Task: estimate the GW (G0W0@r2SCAN) result for Sr$_2$Nb$_2$O$_7$ (strontium pyroniobate) (Cmc2$_1$).
Answer: calculated least direct gap 4.81 eV, quasiparticle weight at valence top 0.75, quasiparticle weight at conduction bottom 0.80, calculated band gap with spin-orbit coupling 4.58 eV and calculated least direct gap with spin-orbit coupling 4.81 eV
In experiments on it, the band gap is 3.9 eV (layered perovskite) and the band gap is 4.1 eV ((110) layered perovskite).

Q: What does r2SCAN+rVV10 give for MgLuKTe$_3$ (Cmcm)?
A: The calculated least direct gap is 2.03 eV and the calculated band gap with spin-orbit coupling is 1.75 eV.

Q: What does HSE06 give for Be$_2$BaAsP (I4mm)?
A: The calculated least direct gap is 0.82 eV and the calculated band gap with spin-orbit coupling is 0.63 eV.

Task: estimate the r2SCAN+rVV10 result for AlCl5 (No. 8).
Answer: calculated least direct gap 2.08 eV